We ran DFT-r2SCAN on an Ir$_2$MnTe$_6$(010) slab (C2/m, no. 12) (4.0 Å thin film) and found that its net spin moment is 0.41 μB per atom.